First-principles data

Formula & Symmetry & Theory & Lowest zone-center optical phonon frequency (negative if imaginary) [1/cm] \\
\hline
Pb$_2$GeSi$_9$ & P3m1, #156 & HSE06 hybrid DFT & 30.40 \\